{"compound": "reaction Ir(cod)(Cp)* → Ir(Cp)* + cod* on Ir(211)", "system": "cod: 1,5-cyclooctadiene", "method": "harmonic transition-state theory on r2SCAN+rVV10//rev-vdW-DF2", "remark": "the same calculation in rev-vdW-DF2 missed its lab check on barriers; a lower path, on which other bonds change too, may exist; only an estimate, as no saddle converged", "log10 of the forward rate constant in s⁻¹ (200 °C)": -28.4, "log10 of the forward rate constant in s⁻¹ (300 °C)": -20.8, "log10 of the forward rate constant in s⁻¹ (400 °C)": -15.5, "log10 of the backward rate constant in s⁻¹ (300 °C, per site at unit coverages)": -54.9, "log10 of the reaction probability per collision from the gas (300 °C)": -16.5}
{"compound": "Al(Me-amd)(C₂H₅)* → Al(C₂H₅)* + Me-amd* on Al/Ir-terminated IrAl(110)", "system": "Me-amd: N,N'-dimethylacetamidinate", "method": "harmonic transition-state theory on optB88-vdW//rev-vdW-DF2", "remark": "the same calculation in rev-vdW-DF2 missed its lab check on barriers; the saddle has no imaginary mode on a rigid slab", "log10 of the forward rate constant in s⁻¹ (200 °C)": 10.4, "log10 of the forward rate constant in s⁻¹ (300 °C)": 10.9, "log10 of the forward rate constant in s⁻¹ (400 °C)": 11.2, "log10 of the backward rate constant in s⁻¹ (300 °C, per site at unit coverages)": 10.6}
{"compound": "reaction Rh(acac)(cod)* → Rh(CH3C(O)CHC(CH2)O)(cod)* + H* on Rh(111) precovered with 10.2 H per nm²", "system": "1.57 nm² cell, acac: acetylacetonate, cod: 1,5-cyclooctadiene", "method": "harmonic transition-state theory on optB88-vdW//rev-vdW-DF2", "remark": "the same calculation in rev-vdW-DF2 missed its lab check on clean surfaces' barriers; may be too fast, as any rise to the separated fragments isn't counted", "log10 of the forward rate constant in s⁻¹ (200 °C)": 7.1, "log10 of the forward rate constant in s⁻¹ (300 °C)": 8.1, "log10 of the forward rate constant in s⁻¹ (400 °C)": 8.9}
{"compound": "bond scission of adsorbed CH₃N(CH₃)CH₂C(CH₃)(O)O that gives CH₃N(CH₃)CHC(CH₃)(O)O* and H* on copper (111)", "method": "harmonic transition-state theory on rev-vdW-DF2", "remark": "this method missed its lab check on barriers", "log10 of the forward rate constant in s⁻¹ (200 °C)": 5.8, "log10 of the forward rate constant in s⁻¹ (300 °C)": 7.3, "log10 of the forward rate constant in s⁻¹ (400 °C)": 8.4, "log10 of the backward rate constant in s⁻¹ (300 °C, per site at unit coverages)": 11.1}
{"compound": "CH₃CC* decomposition to CH₂CC* + H* over Mo/N-terminated β-Mo₂N(001)", "method": "harmonic transition-state theory on RPBE//rev-vdW-DF2", "log10 of the forward rate constant in s⁻¹ (200 °C)": 6.9, "log10 of the forward rate constant in s⁻¹ (300 °C)": 7.8, "log10 of the forward rate constant in s⁻¹ (400 °C)": 8.4}
{"compound": "elementary step RhH(PF₃)₂* → RhH(PF₃)* + PF₃* on RhAl(110) with mixed Al/Rh termination", "method": "harmonic transition-state theory on r2SCAN+rVV10//rev-vdW-DF2", "remark": "the same calculation in rev-vdW-DF2 missed its lab check on barriers; no saddle, as the path falls straight to the products", "log10 of the forward rate constant in s⁻¹ (200 °C)": 6.9, "log10 of the forward rate constant in s⁻¹ (300 °C)": 8.0, "log10 of the forward rate constant in s⁻¹ (400 °C)": 8.8, "log10 of the backward rate constant in s⁻¹ (300 °C, per site at unit coverages)": 3.3}
{"compound": "reaction TiCl4* + SiCl3* → TiCl3* + SiCl4* on Si-terminated C49-TiSi2(021) (axes a < c < b)", "method": "harmonic transition-state theory on rev-vdW-DF2", "remark": "this method missed its lab check on barriers; the path may rise further; only an estimate, as no saddle converged; further bonds break past the saddle", "log10 of the forward rate constant in s⁻¹ (200 °C, per site at unit coverages)": 11.8, "log10 of the forward rate constant in s⁻¹ (300 °C, per site at unit coverages)": 11.9, "log10 of the forward rate constant in s⁻¹ (400 °C, per site at unit coverages)": 11.9}
{"compound": "cyclo[CH(O)CHCHCHCH]* + * → cyclo[CCH(O)CHCHCH]* + H* over Ru(10-15)", "method": "harmonic transition-state theory on rev-vdW-DF2", "remark": "this method missed its lab check on barriers", "log10 of the forward rate constant in s⁻¹ (200 °C)": 9.0, "log10 of the forward rate constant in s⁻¹ (300 °C)": 9.7, "log10 of the forward rate constant in s⁻¹ (400 °C)": 10.2, "log10 of the backward rate constant in s⁻¹ (300 °C, per site at unit coverages)": 7.3}
{"compound": "CH₃N* → CH₃* + N* step on the Si-terminated IrSi(011) slab (axes b < a < c)", "method": "harmonic transition-state theory on RPBE//rev-vdW-DF2", "log10 of the forward rate constant in s⁻¹ (200 °C)": -8.8, "log10 of the forward rate constant in s⁻¹ (300 °C)": -4.9, "log10 of the forward rate constant in s⁻¹ (400 °C)": -2.2, "log10 of the backward rate constant in s⁻¹ (300 °C, per site at unit coverages)": -6.7}
{"compound": "the reaction SiH2Cl2* → SiHCl2* + H* on Mo(321)", "method": "harmonic transition-state theory on r2SCAN+rVV10//rev-vdW-DF2", "remark": "the same calculation in rev-vdW-DF2 missed its lab check on barriers; it probably has a faster way to split; the saddle is mainly another motion than the bond's breaking; further bonds break past the saddle", "log10 of the forward rate constant in s⁻¹ (200 °C)": 12.2, "log10 of the forward rate constant in s⁻¹ (300 °C)": 12.4, "log10 of the forward rate constant in s⁻¹ (400 °C)": 12.4, "log10 of the backward rate constant in s⁻¹ (300 °C, per site at unit coverages)": -14.5, "log10 of the reaction probability per collision from the gas (300 °C)": 0.0}
{"compound": "Al–I bond cleavage in Al(CH₃CH(CH₂)CH₃)2I* to give Al(CH₃CH(CH₂)CH₃)2* and I* on the Al-terminated (110) surface of Al₃Ti", "method": "harmonic transition-state theory on optB88-vdW//rev-vdW-DF2", "remark": "the same calculation in rev-vdW-DF2 missed its lab check on barriers; no saddle, as the path falls straight to the products; further bonds break past the saddle", "log10 of the forward rate constant in s⁻¹ (200 °C)": 13.0, "log10 of the forward rate constant in s⁻¹ (300 °C)": 13.1, "log10 of the forward rate constant in s⁻¹ (400 °C)": 13.1, "log10 of the backward rate constant in s⁻¹ (300 °C, per site at unit coverages)": 10.6, "log10 of the reaction probability per collision from the gas (300 °C)": 0.0}
{"compound": "fragmentation of adsorbed CHNH into CH and NH adspecies on Si-terminated t-MoSi₂(112)", "method": "harmonic transition-state theory on r2SCAN+rVV10//rev-vdW-DF2", "remark": "the same calculation in rev-vdW-DF2 missed its lab check on barriers", "log10 of the forward rate constant in s⁻¹ (200 °C)": 5.6, "log10 of the forward rate constant in s⁻¹ (300 °C)": 6.9, "log10 of the forward rate constant in s⁻¹ (400 °C)": 7.8}